Ir [Fm-3m], randomly placed Sn atoms on Ir sites, 12.0 per 100 lattice sites | PBEsol | theoretical density: 20.7 g/cm^3 | volume dilatation referred to a perfect lattice of as many sites (uncertain by no less than 0.5 percentage points): 4.4 %
wurtzite ZnO alloyed with Co at 4.17% of the cation sites, fully relaxed, single Zn₄₆Co₂O₄₈ SQS | r2SCAN+rVV10 | calculated density: 5.753 g/cm^3
amorphous TiB2 | r2SCAN (remark: not checked against measurements; a learned potential made the glass) | density: 4.17 g/cm³ | rough bulk modulus: 210 GPa
solid Lu(C9H19N2)(C5Me5)2 (C9H19N2 has SMILES CCC(=NC(C)C)[N-]C(C)C), molecular crystal, SG P21/c, 4 f.u./primitive cell, hypothetical packing modeled on the Y analog | rev-vdW-DF2 | crystal density: 1.462 g/cm^3 | unique-axis cell parameter: 25.652 Å
solid Rh(C9H15O2)3 (C9H15O2 has SMILES CCCCC(C(C)=O)=C(C)[O-]), molecular crystal, SG P1̄, 2 f.u./primitive cell, hypothetical packing modeled on the Co analog | rev-vdW-DF2 | crystal density: 1.402 g/cm^3
ScSi [#63], antisite mixing between the sublattices, long-range order parameter S = 0.75, with 1 fully ordered and 0 fully disordered | PBEsol (remark: the lattice partly rebuilt itself on relaxing; a cell changed shape, which a film might not allow; not fully relaxed) | theoretical density: 3.33 g/cm^3 | volume dilatation referred to a perfect lattice of as many sites (uncertain by no less than 0.5 percentage points): 3.0 %
W [#229], Sn randomly substituted for W, defect-to-lattice-site ratio 6.0:100 | PBEsol | theoretical density: 18.9 g/cm^3 | volume dilatation referred to a perfect lattice of as many sites (uncertain by no less than 0.5 percentage points): 1.5 %
solid Ru(C20H28) (C20H28 has SMILES CC(C)(C)C([c-]1cccc1)C([c-]1cccc1)C(C)(C)C), molecular crystal, space group P21212, 2 formula units per primitive cell, an ordered model of a disordered crystal | rev-vdW-DF2 | crystal density: 1.506 g/cm^3 | shortest of the three unit-cell edge lengths: 7.750 Å | second largest of the lattice parameters a, b and c: 9.693 Å | greatest of the three unit-cell edge lengths: 10.846 Å | lowest Γ-point optical phonon wavenumber: 27 1/cm
solid Ga2(C5H9O2)2(C4H9)4 (C5H9O2 has SMILES [O-]CC1CCCO1, C4H9 has SMILES [CH2-]C(C)C), P1̄ molecular crystal, 1 f.u. per primitive unit cell, hypothetical packing using the Al analogue as template | rev-vdW-DF2 | crystal density: 1.305 g/cm^3 | lowest Γ-point optical phonon wavenumber: 27 1/cm
Ru [#194], Sn randomly substituted for Ru, defect-to-lattice-site ratio 12.0:100 | PBEsol | theoretical density: 12.2 g/cm^3 | volume dilatation referred to a perfect lattice of as many sites (uncertain by no less than 0.5 percentage points): 5.7 %
TiSi [#62], randomly located silicon vacancy defects (V_Si), starting from ferromagnetic order, with defects on 6% of silicon positions, or 3.1 out of 100 sites in the crystal | PBEsol (remark: relaxed without spin) | theoretical density: 4.28 g/cm^3 | volume dilatation referred to a perfect lattice of as many sites (uncertain by no less than 0.5 percentage points): -0.9 %
NiAl [#221], Sb randomly substituted for Al, defect-to-lattice-site ratio 11.8:100, corresponding to 24% of the aluminum positions | PBEsol (remark: a cell changed shape, which a film might not allow) | theoretical density: 7.02 g/cm^3 | volume dilatation referred to a perfect lattice of as many sites (uncertain by no less than 0.5 percentage points): 9.5 %
Mo [#229], Ir randomly substituted for Mo, defect-to-lattice-site ratio 3.0:100 | PBEsol | theoretical density: 10.8 g/cm^3 | volume dilatation referred to a perfect lattice of as many sites (uncertain by no less than 0.5 percentage points): -0.3 %